Computed values

FeCoPt4Ni4 (P4mm, no. 99); DFT (PBEsol); S-wave velocity of the polycrystalline material: 2.651 km s⁻¹; elastic Debye temperature θD: 380.4 K
Ca2AlGaO5 (P1, no. 1); MACE-MPA-0+D3(BJ) (machine-learned potential); S-wave velocity of the polycrystalline material: 4.258 km s⁻¹; elastic Debye temperature θD: 620.2 K
SrInGaO4 (Imma, no. 74); MACE-MPA-0 (machine-learned potential); S-wave velocity of the polycrystalline material: 2.481 km s⁻¹; elastic Debye temperature θD: 342.2 K
Cu3AgIn4Te8 (Cm); SevenNet-0 (machine-learned potential); S-wave velocity of the polycrystalline material: 1.309 km s⁻¹; elastic Debye temperature θD: 138.4 K
BaIrPdO6 (P312, no. 149); DFT (PBEsol); S-wave velocity of the polycrystalline material: 2.256 km s⁻¹; elastic Debye temperature θD: 306.5 K
Cd8TeSe4S3 (Cm, no. 8); SevenNet-l3i5 (machine-learned potential); S-wave velocity of the polycrystalline material: 1.648 km s⁻¹; elastic Debye temperature θD: 179.5 K
Sc2MnCo2Al (C2/m, no. 12); PET-OMat-S (machine-learned potential); S-wave velocity of the polycrystalline material: 3.089 km s⁻¹; elastic Debye temperature θD: 418.1 K
RbGaP (C2/m); DFT (PBEsol); S-wave velocity of the polycrystalline material: 2.208 km s⁻¹; elastic Debye temperature θD: 249.5 K
La2Y3GaSe4 (Cm, no. 8); PET-OMAD-S (machine-learned potential); S-wave velocity of the polycrystalline material: 2.187 km s⁻¹; elastic Debye temperature θD: 248.1 K
IrNi2RuCu2 (C2/m, no. 12); MACE-MPA-0 (machine-learned potential); S-wave velocity of the polycrystalline material: 2.719 km s⁻¹; elastic Debye temperature θD: 390.3 K
CaBi2O4 (Fdd2, no. 43); DFT (PBEsol); S-wave velocity of the polycrystalline material: 1.956 km s⁻¹; elastic Debye temperature θD: 259.1 K
Ti3VRu8Ni4 (I4/mmm, no. 139); PET-OMat-S (machine-learned potential); S-wave velocity of the polycrystalline material: 3.167 km s⁻¹; elastic Debye temperature θD: 445.6 K